Computed values

[DFT (PBEsol)] Co10CuPd (space group P-6m2), SL with (m, n) = (2, 2): magnetization M = 1.3 μB/atom